Computed values

crystal	symmetry	system	method	remark	result
a-Ga-Zn-O (cation ratio Ga:Zn = 5:1)	-	Ga atom (bonded to 4 O; 3.61 Å from the defect) at an O vacancy holding one H (charge -1; as H on metal; the missing O was bonded to 2 Ga and 2 Zn; nearest metals Ga at 1.4 Å, Ga at 1.7 Å, Ga at 2.1 Å, Ga at 3.0 Å and Ga at 3.6 Å)	LAK on r²SCAN geometries	such values missed their lab check; a learned potential made the glass; metals trap two of the electrons, and in HSE06 such forms are almost never as stable as charge +1; the sign means little, as η is near 1	⁷¹Ga quadrupolar coupling constant C_Q 7.2 MHz
Lu,Ta-codoped polar orthorhombic HfO2 (Pca2₁) with 3.12% Lu and 3.12% Ta on the cation sites	-	stress-free, one quasi-random Hf30LuTaO64 cell, uniform polarization reversal with the polar and spacer layers swapping roles	HSE06 on r²SCAN+rVV10 geometries	not checked against measurements; may be too low, as this method's own top may lie elsewhere; another path to the same state is lower	switching barrier E_b 42.4 meV per formula unit
gas-phase ion-pair formation e⁻ + IrCp(CO)(SMe2) → IrCp(SMe2)⁻ + CO⁺ + e⁻	-	-	PBE0-D3(BJ)//ωB97X-D3(BJ)	not checked against measurements	0 K thermochemical threshold energy 16.49 eV
Al1 Ru1	#221	in tension along [110], other stresses relaxed	DFT-r2SCAN	run without spin, though a magnetic state lies lower at the highest stress; past the first instability in r2SCAN	true stress σ at a tensile strain of 17.5% 35.1 GPa; true stress σ at a tensile strain of 20% 37.1 GPa; true stress σ at a tensile strain of 22.5% 38.3 GPa; true stress σ at a tensile strain of 25% 38.8 GPa; true stress σ at a tensile strain of 27.5% 38.9 GPa; true stress σ at a tensile strain of 30% 38.4 GPa
reaction SeHBr(g) + e⁻ → SeBr⁺(g) + H⁻(g) + e⁻	-	-	PBE0-D3(BJ)//ωB97X-D3(BJ)	not checked against measurements	0 K thermochemical threshold energy 11.36 eV
α-cristobalite SiO2(101) surface with 4.9 single silanols/nm²	-	etch step (*O)2Si(OH)2 + H2O(g) → (*O)Si(OH)3 + *OH (H2O breaking the Si-O back bond; once the site has reacted with 1 H2O), 1.63 nm² cell	r²SCAN+rVV10	not checked against measurements	ΔE_ads prior to reaction (< 0 when bound) -0.77 eV; E_rxn (product minus isolated reactants) -0.23 eV; reaction energy ΔE at the best site identified (product minus isolated reactants) -0.37 eV
a-In-Zn-O (cation ratio In:Zn = 1:5)	-	O atom (bonded to 4 Zn; 3.81 Å from the defect) at an O vacancy (charge +2; the missing O was bonded to 4 Zn; nearest metals Zn at 2.0 Å, Zn at 2.4 Å, Zn at 2.4 Å, Zn at 2.5 Å and Zn at 3.2 Å)	LAK on r²SCAN geometries	such values missed their lab check; a learned potential made the glass; includes a lasting rearrangement of the glass	¹⁷O NMR quadrupolar coupling parameter C_Q 2.07 MHz
MgO	Fm-3m	vacancy of O, in its lowest form at each charge	DD-r²SCAN	not checked against measurements	(+/2+) defect level above the top of the valence band 3.56 eV; linear pressure coefficient of ε(+2/+1) − E_VBM -22 meV/GPa; rate of change with pressure of E_C − E_T for the (+2/+1) level 86 meV/GPa